Calculated properties

crystal & space group & case & observed & method & result \\
\hline
FeCo$_{3}$B$_{4}$ & #8 & - & - & DFT (PBEsol) & energy of mixing ΔE$_{mix}$ (reference states: FeB and CoB, both in space group Cmcm) 5.848 meV atom⁻¹; ν$_{H}$ 0.297; longitudinal wave velocity of the polycrystalline aggregate 8.324 km s⁻¹; isotropic aggregate V$_{S}$ 4.476 km s⁻¹; Debye temperature from elastic wave velocities 757.1 K \\
Ca$_{2}$AlBiO$_{6}$ & #14 & (010)-oriented surface, d$_{slab}$ = 8.4 Å & - & DFT-LDA & E$_{vac}$ − E$_{CBM}$ 5.6 eV \\
Zr3RhNiAuZn3 & P3 & neutral Au-on-Zn antisite, 27-atom cell, from the pure elements & - & r2SCAN meta-GGA & formation enthalpy 0.0 eV \\
rock-salt NaCl & Fm-3m & (001) surface, 14.0 Å film & NaCl (Fm-3m): electron affinity = 0.5 eV & HSE06@PBE & E$_{vac}$ − E$_{CBM}$ 1.3 eV \\
HfTiS$_{4}$ & #11 & neutral native S interstitial ($\mathrm{S_{i}}$), 36-atom simulation cell & - & r²SCAN+D3(BJ) & computed largest spacing between adjacent energy levels near the Fermi level 0.702 eV; computed E$_{gap}$ (HOMO-LUMO) 0.702 eV \\
Sn$_{2}$Pt$_{3}$S$_{3}$Se$_{7}$ & #156 & neutral Se vacancy ($\mathrm{V_{Se}}$) (site 4 of 7), 45-atom simulation cell & - & r2SCAN meta-GGA & density of states within about 0.4 eV of the Fermi energy 0.185 states/eV per atom \\
silver monobromide & - & (110) surface slab, about 14 Å thick, with rubidium in place of the outermost silver & - & HSEsol & E$_{vac}$ − E$_{CBM}$ 1.0 eV \\
In$_{3}$Ga$_{3}$S$_{2}$Te$_{4}$ & #8 & two-dimensional crystal, 2-layer slab & - & HSE06+D3 & E$_{vac}$ − E$_{CBM}$ 3.8 eV \\